Na<sub>2</sub>RbH<sub>3</sub> (space group Immm), (010) face, 9.5 Å slab by SOGGA -> ionization energy 4.0 eV
lithium zinc orthophosphate (LiZnPO<sub>4</sub>) (space group I-4), (100) face, 11.8 Å slab by PBEsol -> surface energy 0.7 J/m²
Zn<sub>2</sub>SrF<sub>6</sub> (space group P-31m) by SevenNet-0 (machine-learned potential) -> formation energy -2.8 eV per atom
AgCu7 (space group Cmmm), Li substituting for Ag, 1 in 4 by HSE06 -> density of states within about 0.4 eV of the Fermi level 0.220 states/eV per atom